DFT results

compound  symmetry  system  method  result
ZrS2  -  two-dimensional crystal  GGA-PBEsol  lattice constant a 3.634 Å; mean distance to the nearest neighbour 2.550 Å; height between the outermost atoms 2.898 Å; shortest distance from S to its first shell of neighbours 2.550 Å; longest distance from S to its first shell of neighbours 2.550 Å
Sm2Y6Fe5C12  C2/m  -  GGA-PBE  lattice constant a 27.54 Å; lattice constant b 3.621 Å; lattice constant c 7.293 Å; β of the conventional cell 91.60 °
ScPb2TaO6  Pmm2  under biaxial strain of +2% in the (001) plane  GGA-PBEsol  lattice constant a 4.112 Å; lattice constant b 5.884 Å; lattice constant c 5.750 Å; density 8.788 g/cm³; mean distance to the nearest neighbour 2.086 Å; shortest distance from Pb to its first shell of neighbours 2.279 Å
CaPbF4  R-3m  under biaxial strain of +2% in the (0001) plane  GGA-PBEsol  lattice constant a 4.091 Å; lattice constant c 19.23 Å; density 5.776 g/cm³; mean distance to the nearest neighbour 2.392 Å; shortest distance from Ca to its first shell of neighbours 2.304 Å; longest distance from Ca to its first shell of neighbours 2.457 Å
TiCrAlC  P3m1  -1.5% uniaxial strain along [0001]  GGA-PBEsol  lattice constant a 2.927 Å; lattice constant c 25.80 Å; density 4.819 g/cm³; mean distance to the nearest neighbour 2.166 Å; shortest distance from Ti to its first shell of neighbours 2.061 Å; longest distance from Ti to its first shell of neighbours 2.065 Å
W2Si3C5  R3m  +1% uniaxial strain along [0001]  GGA-PBEsol  lattice constant a 3.090 Å; lattice constant c 41.04 Å; density 7.518 g/cm³; mean distance to the nearest neighbour 1.929 Å; shortest distance from C to its first shell of neighbours 1.884 Å; longest distance from C to its first shell of neighbours 2.113 Å
Sr2ZrVO6  P4/mmm  under biaxial strain of +1.5% in the (001) plane  GGA-PBE  lattice constant a 5.755 Å; lattice constant c 4.022 Å; density 5.154 g/cm³; mean distance to the nearest neighbour 2.154 Å; shortest distance from Sr to its first shell of neighbours 2.862 Å; longest distance from Sr to its first shell of neighbours 2.877 Å
ZrTiSn2Te8  P2/m  under biaxial strain of +0.8% in the (100) plane  PBE+D3(BJ)  lattice constant a 7.259 Å; lattice constant b 3.890 Å; lattice constant c 12.60 Å; density 6.524 g/cm³; mean distance to the nearest neighbour 2.846 Å; shortest distance from Ti to its first shell of neighbours 2.745 Å